First-principles data

gaseous NiI2 by PBE0-D3(BJ) -> Ni-I distance (centre to ligand) 2.380 Å, intrinsic atomic orbital charge on the central Ni 0.92 e, Bader charge on the central Ni 0.76 e